Computed values

Calculations on Hf2N2Se (P63/mmc) with PET-OMat-S (machine-learned potential) yield a bulk modulus B of 163 GPa.